Calculated properties

When a surface F atom (bonded to N of the adsorbate; 1.5 Å above the adsorbate-free surface's top heavy atom) beside reacted NH (turned into FHN (with F from the slab, on Al)) on fluorinated α-Al2O3(0001), with 15.3 bridging F per nm² (coverage 0.73 per nm²) is calculated with HSE06 ΔSCF on r²SCAN+rVV10 geometries (remark: its lab check passed, but had no case like this; other products may be lower), the core-level F 1s binding energy (from the vacuum level of the adsorbate-free surface, calibrated to one measured line) is 692.61 eV.
We ran PBEsol ΔSCF on r²SCAN+rVV10 geometries on an F atom (in C2F3O2; bonded to C; one of 3 alike) of reacted CF3COOH (split into C2F3O2 (on Hf) and H (on O)) on amorphous HfO2 with a surface OH density of 6.7 nm⁻² (θ = 0.84 nm⁻²) (remark: its lab check passed, but had no case like this; one small patch, and a learned potential made the glass; other products may be lower) and found that its core-level F 1s binding energy (from the vacuum level of the adsorbate-free surface, calibrated to one measured line) is 693.08 eV.